Calculated properties

| formula | space group | system | functional | remark | effective mass of electrons [m_0] |
|---|---|---|---|---|---|
| rhombohedral LaOF | - | - | DFT-PBEsol | doubtful | 1.58 |
| Al₃P₂Sb | I4̄m2, tetragonal | +1.6% biaxial (001) strain at constant perpendicular cell length | GLLB-SC | - | 0.37 |